According to EAM (force field), L12 PtAu3 [Pm-3m] has a bulk modulus of 183 GPa.